HSE06 on r2SCAN geometries gives an O atom (neighbours Ga at 1.82 Å (which has 4 O), Ga at 1.86 Å (3 O), Zn at 2.00 Å (4 O); 2.72 Å from the defect) at an O vacancy (charge +1; the missing O was bonded to 2 Ga and 1 Zn; nearest metals Ga at 1.9 Å, Zn at 2.3 Å, Ga at 2.4 Å, Ga at 2.9 Å and Ga at 3.3 Å) in Ga-Zn-O in the amorphous phase (Ga:Zn at. ratio 2:1) (remark: a learned potential made the glass; this form is never the stable one in HSE06) a spin-up minus spin-down s-electron count in the atomic PAW sphere of 0.009 electrons and a p spin population ρ_p inside the atom's PAW sphere of 0.061 electrons.